Computed values

According to r2SCAN+SOC, Pt9Pd3Sc2Mg2 [I4/mmm] (remark: doubtful: it includes the strain energy of another functional's geometry) has a formation energy from the elements of -0.80 eV/atom. According to PET-MAD-S 1.6 (machine-learned potential), CdPbZr4C2 [P-6m2] has a formation energy from the elements of -0.74 eV/atom. According to rev-vdW-DF2, GaBN2 [Pmma] has a computed bandgap of 2.24 eV. At the PET-OMat-S (machine-learned potential) level, Sn2Fe5Si [Cmmm] (+1.5% uniaxial strain along [010]) (remark: not the ground state) shows a V/N of 13.6 Å^3/atom. According to EAM (force field), Cu3Ta [Fm-3m] has a softest optical mode frequency at q = 0 (negative if unstable) of 159.4 cm-1. At the LDA level, AlZnHf2 [Pmmm] shows a computed bandgap of 0.00 eV. At the TASK level, CdMgCl2 [P63/mmc] shows a hole effective mass (harmonic mean over directions) of 0.318 m0. When unstrained Sn3Np (AuCu3 type, Pm-3m) is measured, the ordered moment is 0.3 μB (for Np, Mössbauer resonance). According to PBEsol, Sn3Np [Pm-3m] (+4.5% biaxial strain in the (001) plane) has a mean density of states in a window of roughly ±0.4 eV centred on E_F of 1.718 states/eV per atom, a largest atomic spin magnetic moment of 3.858 μB, a strain-induced change in total energy of 28.01 meV atom⁻¹ and a mean in-plane normal stress in the tension-positive convention of 3.741 GPa. According to rev-vdW-DF2, Al3InN3Sb [P3m1] has a formation energy from the elements of -1.02 eV/atom. At the HSE06+BSE level, AgC6F5 [Cmcm] shows an E_B of the lowest-lying direct exciton of 1.473 eV, a lowest bright exciton energy of 3.113 eV and a refractive index at 589 nm including excitonic effects of 1.944. According to r2SCAN, CuBaO2 [Cmmm] (-0.8% uniaxial strain along [010]) has an a-axis lattice constant of 5.679 Å, a length of lattice vector b of 11.48 Å, a cell length c of 3.731 Å, a density ρ of 6.360 g/cc, a mean NN distance of 2.143 Å and a min. Ba–1NN distance of 2.679 Å. According to rVV10, C8H7BrO2 [P-1] (-1% biaxial strain in the (001) plane) (remark: doubtful) has an average electron effective mass of 6.01 m0. According to r2SCAN+D3(BJ), SnV2HfS8 [P2/m] (spins ferromagnetic) has a formation energy from the elements of -1.09 eV/atom. At the r2SCAN level, TaO2 [P21/c] shows an energy relative to the rutile phase of -44.31 meV atom⁻¹. According to r2SCAN, AlGa5As4Sb2 [P3m1] (-1.2% biaxial strain in the (0001) plane) (remark: doubtful: the gap is so narrow that the bands may be crossed or inverted) has a computed smallest valence-to-conduction band gap at the same k-point of 0.079 eV. According to PET-OMat-S (machine-learned potential), Sc2S2Te [Immm] has a V/N of 25.3 Å^3/atom.